Simulation summary

Gd2N [R-3m]
functional: r2SCAN
remark: without LO-TO splitting
maximum zone-center phonon frequency (no LO-TO splitting): 363 cm^-1

Fe3Mn2 [Fmmm], at 3 GPa
functional: MEAM (force field)
remark: without LO-TO splitting
maximum zone-center phonon frequency (no LO-TO splitting): 275 cm^-1